| formula | symmetry | case | theory | computed band gap [eV] | experiment |
|---|---|---|---|---|---|
| GaB2P3 | Cmc21, No. 36 | (100)-plane biaxial strain: -1.2% | GLLB-SC | 0.56 | - |
| wurtzite InN | P63mc | +3% biaxial strain in the (10-10) plane, other dimensions held | revPBE | 0.00 | unstrained InN (wurtzite, P63mc): band gap = 0.7 eV (298 K, approximate) |
| PdPtSi2 | Pmc21, No. 26 | (001)-plane biaxial strain: +3% | DFT (r2SCAN) | 0.00 | - |
| AlGaAsSb | P3m1, No. 156 | - | DFT-PBE | 0.15 | - |